Computed values

optB86b-vdW gives tetragonal Ga5NiSc (P4/mmm) a density of states within about 0.2 eV of the Fermi level of 0.367 states/eV per atom.